Q: What does rev-vdW-DF2 give for solid MnSn(C12H26N2)(C5H5)(CO)2 (C12H26N2 has SMILES CC([N-]C(C)(C)C)C(C)[N-]C(C)(C)C) (molecular crystal, space group P21/c, 4 formula units per primitive cell, an ordered model of a disordered crystal)?
A: The average Mn–C bond length is 2.032 angstrom, the average Sn–N bond length is 2.048 angstrom, the average Mn–Sn bond length is 2.486 angstrom, the min. intermol. O-H dist. is 2.40 angstrom, the nearest H–H distance between neighbouring molecules is 2.12 angstrom and the min. intermol. C-H dist. is 2.74 angstrom.